Compound; Case; Method; Mean bond length from Ti to Cl [Å]; Mean bond length from Ti to water [Å]; Number of hydrogen bonds donated to the outer waters; Number of hydrogen bonds accepted from the outer waters
aqueous [TiCl5(H2O)]²⁻; octahedral, doublet; B3LYP-D4/C-PCM with 12 explicit outer waters; 2.473; 2.078; 2; 9